DFT results

- CaMn₂(PO₄)₂ (space group C2/c): r²SCAN+U CBM effective mass 0.60 m0
- Eu3NbO6 (space group P21/c): HSE06 hybrid DFT theoretical energy gap 0.37 eV
- V₃Ni₁₂Al (space group P6̄m2): r2SCAN meta-GGA magnetization M 0.09 μB/atom
- CrB (space group Pnma): r2SCAN meta-GGA average Bader charge of Cr 0.86 e, average Bader charge of B -0.86 e
- YMnIrSi₂ (space group I4̄m2): r2SCAN meta-GGA DOS(E_F) (with SOC) 0.31 per eV per atom, SOC-corrected cohesive energy 5.55 eV/atom
- Sc2InAl (space group I4/mmm): r2SCAN meta-GGA ΔE_f -0.50 eV/atom
- Sr2PdP (space group P21/m): r²SCAN+rVV10 cell volume per atom 26.5 A^3/atom
- YCdCr₂O₈ (space group I4̄m2): r²SCAN+U occupation n_4d per Y atom 1.1, normalized first moment of the occupied Y 4d projected density of states about E_F -4.91 eV, occupation n_4d per Cd atom 9.9, normalized first moment of the occupied Cd 4d projected density of states about E_F -8.16 eV, occupation n_3d per Cr atom 3.9, normalized first moment of the occupied Cr 3d projected density of states about E_F -5.63 eV
- AgGa₄Te₇ (space group Pmn2₁): r²SCAN+rVV10 shifted to the HSE06 gap n(0) 3.56, optical dielectric constant 12.7, index of refraction at 589 nm 3.15, long-wavelength birefringence 1.183, birefringence at a wavelength of 589 nm 0.882, photon energy at which the direct absorption coefficient reaches 1 μm⁻¹ 0.65 eV
- CuZn₂F₆ (space group P2₁/c): r2SCAN meta-GGA CBM effective mass 43.00 m0
- LaOsRhB₂ (space group F222): r2SCAN meta-GGA occupation n_4d per Rh atom 8.1, normalized first moment of the occupied Rh 4d projected density of states about E_F -3.27 eV, occupation n_2p per B atom 2.4, normalized first moment of the occupied B 2p projected density of states about E_F -3.73 eV
- LaYPd₂Ga₂ (space group P3̄m1): r2SCAN meta-GGA plasma energy 4.18 eV, rms band velocity at the Fermi level 4.22 ×10⁵ m/s, ρλ 12.8 ×10⁻¹⁶ Ω m², ħω_p,min 3.95 eV, ħω_p (max) 4.29 eV, product of resistivity and electron mean free path along the most favourable axis 12.4 ×10⁻¹⁶ Ω m²
- C₂H₉N₄O₅P (space group P1̄): r²SCAN+rVV10 shifted to the HSE06 gap photon energy at which the direct absorption coefficient reaches 1 μm⁻¹ 6.40 eV, theoretical absorption onset relative to the band gap 0.02 eV, photon energy at which the direct absorption coefficient reaches 10 μm⁻¹ 6.42 eV, absorption coefficient at 589 nm from direct transitions 0.00 per μm, theoretical maximum power conversion efficiency of a 0.5 μm thick solar cell from direct absorption 0.0 %
- KZrSnF₇ (space group Pmna): r2SCAN meta-GGA occupation n_5p per Sn atom 0.9, centre of gravity of the occupied Sn 5p states with respect to the top of the valence band -3.62 eV, occupation n_2p per F atom 5.6, centre of gravity of the occupied F 2p states with respect to the top of the valence band -4.13 eV
- CoNi₃ (space group R3̄m): r2SCAN meta-GGA cell volume per atom 10.6 A^3/atom
- Pd₂Tl (space group Pnma): r2SCAN meta-GGA interband contribution to ε_2 at 0.5 eV 42, interband contribution to ε_2 at 0.75 eV 34, interband contribution to ε_2 at 1 eV 43, interband contribution to ε_2 at 1.25 eV 39, interband contribution to ε_2 at 1.5 eV 27, interband contribution to ε_2 at 2 eV 16